Simulation summary

- glassy InGaZnO4, O atom (bonded to 2 Ga and 1 Zn; 3.91 Å from the defect) at an O vacancy (charge +2; the missing O was bonded to 2 Ga and 1 Zn; nearest metals Zn at 1.9 Å, Ga at 2.1 Å, Ga at 2.7 Å, In at 3.6 Å and Ga at 3.8 Å): r²SCAN (remark: not checked against measurements; a learned potential made the glass; includes a lasting rearrangement of the glass; without the cell's charged background, about 0.2 eV higher per unit of positive charge; with the core hole its sign may differ) initial-state O 1s binding-energy shift (relative to its element's mean in the defect-free film) 0.46 eV, initial-state O 1s binding-energy shift (relative to the same atom without the defect) -0.23 eV